r2SCAN run on stannite-type copper magnesium tin sulfide finished: atomic volume = 20.6 Å³ per atom
r2SCAN run on tetragonal LiCu2PS4 (I-42m, #121), (1 1 2) face finished: specific surface energy = 0.43 J/m^2